DFT results

Q: What does HSE give for Ga on In's site next to N on O's site in bixbyite In2O3 (Ia-3) (charge +3, spin 1, on the In site with 6 O at a mean 2.19 Å, about C1 symmetry, nucleus: In with 5 O at 2.08 to 2.17 Å, 2.9 Å from the atom with the most spin) (remark: the ground state is unsure; the isotropic part lacks core polarization)?
A: The principal ¹¹⁵In hyperfine value (smallest in size) is -17.1 MHz, the principal ¹¹⁵In hyperfine value (middle in size) is -23.6 MHz and the principal ¹¹⁵In hyperfine value (largest in size) is -24.4 MHz.

Task: estimate the HSE result for a Zn–W defect pair (ZnGa–WIn) in monoclinic indium gallium zinc oxide (No. 10) (Ga and Zn ordered in rows, charge 0, spin 1, on the In site with 6 O at a mean 2.19 Å, about Cs symmetry, nucleus: In with 6 O at 2.14 to 2.21 Å, 3.32 Å from the atom with the most spin, mean of 2 alike) (remark: sensitive to the k-mesh; the isotropic part lacks core polarization).
Answer: principal ¹¹⁵In hyperfine value (smallest in size) 269 MHz, principal ¹¹⁵In hyperfine value (middle in size) 270 MHz and principal ¹¹⁵In hyperfine value (largest in size) 278 MHz